Within r²SCAN, a neutral nickel monovacancy (VNi) (site 5 of 5) in Ni$_8$PtFe$_3$ (P2/m) (24-atom supercell, referenced to the pure elements) is found to have an energy of formation of 1.62 eV.

A neutral antimony monovacancy (VSb) (site 2 of 3) in AgNi$_3$Ca$_2$Sb$_4$ (P$\bar{4}$m2) (30-atom supercell, referenced to the pure elements) was studied in HSE (remark: doubtful: it includes the strain energy of another functional's geometry), where its energy of formation equals 1.19 eV.

Within r²SCAN, a neutral Te-on-Se antisite (site 2 of 3) in Y4Se5Te (C2/m) (30-atom cell, from the pure elements) is found to have an energy of formation of 0.82 eV.

Within r2SCAN+D3(BJ)-ATM, a neutral calcium-on-barium antisite (CaBa) (site 1 of 2) in 6H-perovskite Ru$_2$CaBa$_3$O$_9$ (30-atom supercell, referenced to the pure elements) (remark: not the ground state) is found to have an energy of formation of 0.85 eV.

A neutral selenium monovacancy (VSe) in a sheet of TaSSe (36-atom supercell, referenced to the pure elements) was studied in r²SCAN (remark: doubtful), where its energy of formation equals 1.26 eV.

A neutral copper monovacancy (VCu) (site 1 of 4) in Cu$_9$Pd$_2$Pt (P4/mmm) (48-atom supercell, referenced to the pure elements) was studied in PET-OMat-S (machine-learned potential), where its energy of formation equals 1.28 eV.

A neutral O interstitial in PdTe2O5 (C2/c) (32-atom cell, from the pure elements) was studied in HSE, where its energy of formation equals 2.12 eV.

Within HSE, a neutral oxygen monovacancy (v$_\text{O}$) in a sheet of VOF$_3$ (40-atom supercell, referenced to the pure elements) is found to have an energy of formation of 1.57 eV.

Within r2SCAN+rVV10, a neutral aluminum-on-ruthenium antisite (AlRu) in Al$_4$CuRu (I4/mmm) (24-atom supercell, referenced to the pure elements) is found to have an energy of formation of 2.78 eV.

A neutral La vacancy (3-fold site) in La3P2 (R-3m) (35-atom cell, P-rich) was studied in HSE (remark: doubtful: it includes the strain energy of another functional's geometry), where its energy of formation equals 0.58 eV.

Within SevenNet-l3i5 (machine-learned potential), a neutral Br vacancy (site 2 of 3) in K2Li3Br5 (C2/m) (30-atom cell, from the pure elements) is found to have an energy of formation of 2.81 eV.

A neutral oxygen monovacancy (VO) (site 1 of 7) in Zn$_3$CdMg$_3$O$_7$ (Cm) (28-atom supercell, referenced to the pure elements) was studied in HSE (remark: doubtful: it includes the strain energy of another functional's geometry), where its energy of formation equals 3.43 eV.

Within HSE, a neutral Ti-on-Te antisite in TiPd9Te2 (P4/mmm) (24-atom cell, from the pure elements) (remark: doubtful: it includes the strain energy of another functional's geometry) is found to have an energy of formation of -1.35 eV.

Within GGA-PBEsol, a neutral cadmium monovacancy (VCd) (site 4 of 5) in Zn$_3$Cd$_5$Se$_2$Te$_6$ (R3m) (48-atom supercell, referenced to the pure elements) is found to have an energy of formation of 2.13 eV.

Within r²SCAN, a neutral Pd-on-Tl antisite in YPdTl (P31m) (27-atom cell, from the pure elements) is found to have an energy of formation of -0.12 eV.

A neutral Cu interstitial in K2Cd3SnP4 (P1) (30-atom cell, from the pure elements) was studied in optB86b-vdW (remark: doubtful: it includes the strain energy of another functional's geometry), where its energy of formation equals 0.92 eV.

A neutral tantalum monovacancy (VTa) in Mo$_4$W$_3$Ta (Pmmm) (32-atom supercell, referenced to the pure elements) was studied in GGA-PBEsol, where its energy of formation equals 4.48 eV.

A neutral Te vacancy (site 7 of 10) in HfVPd3Te10 (P1) (30-atom cell, from the pure elements) was studied in HSE (remark: doubtful: it includes the strain energy of another functional's geometry), where its energy of formation equals 0.93 eV.

Within N12, a neutral oxygen monovacancy (VO) (next to 2 Ta) in NbTa$_3$K$_4$O$_{12}$ (Im$\bar{3}$m) (40-atom supercell, referenced to the pure elements) (remark: doubtful: it includes the strain energy of another functional's geometry) is found to have an energy of formation of 5.88 eV.

Within SOGGA11, a neutral hydrogen interstitial defect (H$_\text{i}$) in InSeS (P2$_1$/c) (24-atom supercell, referenced to the pure elements) (remark: doubtful: it includes the strain energy of another functional's geometry) is found to have an energy of formation of 1.04 eV.

A neutral Li-on-Fe antisite (site 2 of 2) in Li4Fe3CoO8 (C2/m) (32-atom cell, from the pure elements) was studied in HSE (remark: doubtful: it includes the strain energy of another functional's geometry), where its energy of formation equals 1.64 eV.

Within r2SCAN+D3(BJ)-ATM, a neutral selenium monovacancy (VSe) (next to 2 Cu and 2 Pd) in Cu$_2$PdSe$_4$ (Imma) (28-atom supercell, referenced to the pure elements) is found to have an energy of formation of 1.10 eV.

Within HSE, a neutral titanium monovacancy (VTi) in TiCs$_2$Br$_5$I (I4mm) (36-atom supercell, referenced to the pure elements) (remark: doubtful: it includes the strain energy of another functional's geometry) is found to have an energy of formation of 6.79 eV.

Within PBEsol+D3(BJ), a neutral phosphorus monovacancy (VP) (site 4 of 6) in GaIn$_5$P$_6$ (Cm) (36-atom supercell, referenced to the pure elements) (remark: doubtful: it includes the strain energy of another functional's geometry) is found to have an energy of formation of 3.01 eV.